Computed values

## cesium thallium trichloride in No. 87
HSE06 results
computed lowest direct bandgap: 2.38 eV
computed Eg (with SOC): 1.77 eV
computed Eg^dir (with SOC): 2.37 eV
observed: CsTlCl3 (perovskite): optical gap = 2.5 eV (approximate)

## HoBi2O4I in No. 123
HSE06 results
remark: 4f levels left out
computed lowest direct bandgap: 2.70 eV

## C9H8ClCoN3O3 in No. 9
HSE06 results
computed lowest direct bandgap: 3.57 eV

## Li2CePN in No. 140
HSE06 results
computed lowest direct bandgap: 0.82 eV
computed Eg (with SOC): 0.75 eV